Simulation summary

With ωB97X-D3(BJ), we obtain for the gas-phase ligand-exchange TS for WHF5 + AlH3 → WH2F4 + AlH2F (spin multiplicity 1, reaction step 2/2) a Al-F distance (bond that the reaction forms) of 1.77 Å and a Al-F Mayer bond order (bond that the reaction forms) of 0.70.
Calculations on an O atom (bonded to 3 In and 1 Zn; 3.59 Å from the defect) at an O vacancy (charge +2; the missing O was bonded to 1 Ga and 3 Zn; nearest metals Zn at 2.4 Å, Zn at 2.5 Å, Zn at 2.6 Å, Ga at 2.7 Å and In at 3.1 Å) in a-InGaZnO (In:Ga:Zn = 3:2:1) with r2SCAN (remark: not checked against measurements; a learned potential made the glass; without the cell's charged background, about 0.2 eV higher per unit of positive charge; with the core hole its sign may differ) yield an initial-state O 1s binding-energy shift (relative to its element's mean in the defect-free film) of -0.24 eV and an initial-state O 1s binding-energy shift (relative to the same atom without the defect) of 0.09 eV.
With RPBE//r²SCAN+rVV10, we obtain for the reaction Cl(g) + H* → HCl(g) (abstraction by a radical) at a surface Si atom on hydrogen-terminated Si(111) surface (1.15 nm² surface cell) (remark: r2SCAN+rVV10 missed its lab check on barriers; a lower path may exist; a state is metallic, and so sensitive to the k-mesh; other bonds change too; the surface has already gained unpaired spins) an activation barrier (from the adsorbed state) of 0.59 eV.
With HSE06 on r²SCAN geometries, we obtain for the 12 In atoms in a-InGaZnO (In:Ga:Zn = 1:4:1) (pristine, quenched model 3) (remark: such values missed their lab check, which had only other elements; a learned potential made the glass) a mean size of the quadrupole coupling C_Q of ¹¹⁵In (over all) of 219 MHz, a mean size of the quadrupole coupling C_Q of ¹¹⁵In (over the 8 bonded to 5 O) of 259 MHz and a mean size of the quadrupole coupling C_Q of ¹¹⁵In (over the 4 bonded to 6 O) of 139 MHz.
With PBEsol ΔSCF on HSE06 geometries, we obtain for an O atom (bonded to 2 Si at 1.61 Å with an angle of 146°; 2.5 Å into the amorphous SiO2 from the Si0.5Ge0.5/SiO2 interface at the channel's upper face) in a stack of HfO2/SiO2 on Si0.5Ge0.5(001) strained to Si (remark: atoms' shifts narrowly missed their lab check; one small model of the interface; the alloy is an ordered stand-in) a core-level O 1s binding-energy shift (relative to the mean line inside the amorphous SiO2 on the channel's upper face) of -0.03 eV, an initial-state part of the O 1s shift (relative to the mean line inside the amorphous SiO2 on the channel's upper face) of -0.04 eV and a final-state (screening) part of the O 1s shift (relative to the mean line inside the amorphous SiO2 on the channel's upper face) of 0.01 eV.
Calculations on SiMeCl3 adsorbed on bare monoclinic HfO2(-111) (non-dissociative adsorption, θ = 0.76 nm⁻²) with HSE06-D3//r²SCAN+rVV10 (remark: not checked against measurements; at best metastable, as a reacted form is lower in r2SCAN+rVV10) yield an adsorption energy (negative if bound) of -1.79 eV.
Calculations on HCOOH adsorbed on Ir(111) precovered with 3.1 acac per nm² (1.61 nm² cell, acac: acetylacetonate) with optB88-vdW//rev-vdW-DF2 (remark: the same calculation in rev-vdW-DF2 missed its lab check on clean surfaces; the layer rearranges into a lower form than its reference; the layer has a lower arrangement that the search missed; the search may have missed a lower arrangement of the layer; the clean surface's cell may differ in width; it binds differently on the clean surface) yield a change in adsorption energy from the clean surface (positive if weaker) of 0.01 eV.
With r2SCAN, we obtain for an O atom (bonded to 2 In and 2 Zn; 3.37 Å from the defect) at an O vacancy holding one H (charge -1; as H on metal; the missing O was bonded to 3 In and 1 Zn; nearest metals In at 1.8 Å, In at 2.2 Å, Zn at 2.2 Å, In at 2.3 Å and Zn at 3.7 Å) in a-InGaZnO (In:Ga:Zn = 2:1:2) (remark: such values missed their lab check; a learned potential made the glass; it may ionize in a larger cell; metals trap two of the electrons, and in HSE06 such forms are almost never as stable as charge +1) a quadrupole coupling C_Q of ¹⁷O of -1.98 MHz and a field-gradient asymmetry η of 0.86.
Calculations on the removal of one surface atom as H2O(g) on initially bare amorphous InGaZnO4, after adsorbing 7.7 HBr per nm² (1.16 nm² cell) with RPBE//r²SCAN+rVV10 (remark: not checked against measurements; a rebuilt layer, which a real surface needn't reach; an upper bound; one patch of a glass that a learned potential made) yield a removal energy (at the easiest site found, with any ligands taken from the surface) of 0.27 eV.
With LAK ΔSCF on r²SCAN geometries, we obtain for an O atom (bonded to 2 Al at 1.80 to 1.95 Å and 1 Ta at 2.12 Å; 1.9 Å into the amorphous Al2O3 from the electrode's outer plane) in a stack of amorphous Al2O3 sandwiched between TaN(001) electrodes (remark: atoms' shifts narrowly missed their lab check; one small model of the interface; the stack has a lower, rebuilt form; the oxide's binding energies are probably too high) a core-level O 1s binding energy (from the Fermi level, calibrated to one measured line) of 531.64 eV.
With RPBE, we obtain for O diffusion along the Σ3 (112)[1-10] symmetric tilt grain boundary in bcc Mo (remark: the same calculation in r2SCAN missed its lab check; the path in the bulk is nearly flat, and its top is unsure) an activation energy in the easiest direction minus the bulk's of 0.74 eV and an activation energy in the easiest direction minus the bulk's, plus the segregation energy of -0.63 eV.
With PBEsol on rescaled r²SCAN geometries, we obtain for the Ir_Cu-H_i pair in copper in Fm-3m, No. 225 (separated by 1.74 Å, 4 host atoms adjacent to both, 5 Cu around H, 108-site supercell) (remark: not checked against measurements) a binding energy (positive if they attract) of 0.133 eV.
Calculations on an extra carbon atom in an interstitial position near the Al2O3/SiC(0001) boundary (4H polytype) (0.6 Å into a-Al2O3 from interface 2 (C-face 4H-SiC(000-1)/Al2O3), coordinated by 1 C and 1 O in charge state +2, by 1 Al, 1 C and 1 O in charge state -4) with HSE06 (remark: one site in one model) yield a net spin moment (charge state -2) of 0.00 μB, a length of the C atom's shortest bond, to O (charge state -2) of 1.274 Å and an intrinsic atomic orbital (IAO) charge of the C atom (charge state -2) of 0.09 e.
Calculations on the gas-phase ion-pair formation e⁻ + Mg(NHMe)(NEtMe) → Mg(NEtMe)⁻ + NHMe⁺ (rearranged) + e⁻ with CCSD(T)//ωB97X-D3(BJ) (remark: not checked against measurements) yield a thermochemical threshold energy at 0 K of 8.05 eV.
Calculations on a surface Ta atom (bonded to 3 N, and to 2 Cl of the adsorbate; level with the adsorbate-free surface's top heavy atom; one of 2 alike) beside reacted MoCl5 (split into Cl2Mo (on Ta) and 3 × Cl (on Ta)) on bare θ-TaN(0001), ending in Ta (surface coverage 1.12 nm⁻²) with r²SCAN on r²SCAN+rVV10 geometries (remark: the surface is metastable, as it has a lower form; other products may be lower) yield a Bader charge of Ta (ground state) of 1.07 e and a Bader charge of Ta (with the core hole, counting its charge) of 0.50 e.
With LAK with a full core hole on r²SCAN geometries, we obtain for an O atom (neighbours Ga at 1.91 Å (which has 3 O), In at 2.09 Å (6 O), In at 2.10 Å (6 O); 3.18 Å from the defect) at an O vacancy (charge 0; the missing O was bonded to 1 In and 2 Ga; nearest metals Ga at 1.5 Å, Ga at 1.8 Å, In at 2.9 Å, In at 2.9 Å and Zn at 3.2 Å) in a-InGaZnO (In:Ga:Zn = 1:2:1) (remark: such values missed their lab check; a learned potential made the glass) a shift of the onset of the O K-edge absorption (relative to the same atom without the defect) of -0.47 eV and a shift of the centroid of the O K-edge absorption (relative to the same atom without the defect) of 0.08 eV.
Calculations on V_O near the a-La2O3/a-HfO2 interface (2.3 Å into the amorphous HfO2 from interface 1, total charge +1, reaction: H in the O vacancy → the vacancy + H on a nearby anion) with HSE06 (remark: one path at one site in one model; not checked against measurements) yield a forward barrier of 3.42 eV, a reverse barrier of 0.13 eV and a reaction energy (final less initial state) of 3.29 eV.
With transition-state theory on r²SCAN+rVV10, we obtain for the reaction O-SnMe3* + H2O → O-SnMe2(OH)* + CH4 (co-reactant's ligand exchange; following O-H* + SnMe4 → O-SnMe3* + CH4; the grafted Sn is bonded to one O of the surface) on rutile SnO2(110), hydroxylated with 4.7 terminal OH/nm² and 4.7 bridging OH/nm² (surface cell area 1.29 nm²) (remark: this method missed its lab check on barriers; other bonds change too; sensitive to the slab's thickness) a log10 of the rate of crossing the barrier in s⁻¹ (from the gas at 1 Torr, per free site, 100 °C) of -7.0, a log10 of the rate of crossing the barrier in s⁻¹ (from the gas at 1 Torr, per free site, 200 °C) of -5.3, a log10 of the rate of crossing the barrier in s⁻¹ (from the gas at 1 Torr, per free site, 300 °C) of -4.2, a log10 of the rate of crossing the barrier in s⁻¹ (from the gas at 1 Torr, per free site, 400 °C) of -3.4, a log10 of the rate constant of crossing the barrier in s⁻¹ (from the adsorbed state, 100 °C) of -5.3 and a log10 of the rate constant of crossing the barrier in s⁻¹ (from the adsorbed state, 200 °C) of -1.7.
With ωB97X-D3(BJ), we obtain for the gas-phase protolysis Sc(Me-amd)Cp2 + N2H4 → Sc(Me-amd)(NH2NH)Cp + CpH (Me-amd: N,N'-dimethylacetamidinate) a Sc-C distance (reacting bond in the first reactant) of 2.47 Å, a Sc-C Mayer bond order (reacting bond in the first reactant) of 1.74, a Hirshfeld charge on the Sc in the first reactant of 0.42 e, a H-N distance (reacting bond in the second reactant) of 1.02 Å and a H-N Mayer bond order (reacting bond in the second reactant) of 0.99.
With ωB97X-D3(BJ), we obtain for gaseous BMe2(tBu) (name: (tert-butyl)dimethylborane) a zero-point energy of 5.434 eV.
With HSE06 on r²SCAN geometries, we obtain for an O atom (bonded to 1 In and 3 Zn; 3.51 Å from the defect) at interstitial H (charge +1; as a hydroxyl; nearest metals Zn at 2.4 Å, Zn at 2.4 Å, Zn at 2.6 Å, Zn at 2.6 Å and In at 2.6 Å) in amorphous In-Zn oxide (In:Zn = 1:3) (remark: such values missed their lab check; a learned potential made the glass) a quadrupole coupling C_Q of ¹⁷O of 2.31 MHz.
With r²SCAN+rVV10, we obtain for trisilylamine adsorbed on bare GaN(10-10) (coverage 1.01 per nm², intact) (remark: not checked against measurements; at best metastable, as a reacted form is lower in r2SCAN+rVV10) an adsorption energy (negative if bound) of -1.17 eV.
Calculations on the reaction C2H5* → H* + C2H4(g) (β-hydride elimination; the group's β H atom goes to a surface As atom that is bonded to its site) at a threefold atom at the trench's edge and the dimer atom that it bears (In-C2H5 and bare As) on otherwise clean InAs(001)-β2(2×4) surface (surface cell area 2.96 nm²) with r²SCAN+rVV10 (remark: not checked against measurements) yield an activation barrier (from the start of the path) of 1.37 eV and a reverse barrier (from the adsorbed products) of 0.52 eV.
Calculations on the aqueous cleavage of the Ga-O bond of GaF2(H2O)-OGa(OH)2(H2O) (a cluster model of Ga2O3) by H2O2 (keeping its O-O bond) (3 further explicit waters, etchant at 1 mol/L, a path on which the metal first binds the new group) with PBE0-D3(BJ)/SMD//B3LYP-D4 (remark: this method missed its lab check; the change with temperature is unreliable; the metal has fewer neighbors than in many solids, so may react far more easily than its film; the metal may hold too few waters; ωB97M-V's barriers on metals are below measured ones; forms with a further bridge, which can be much lower, were left out) yield a log10 of the Eyring rate per bond in s⁻¹ (80 °C, 1 mol/L of etchant) of 5.9.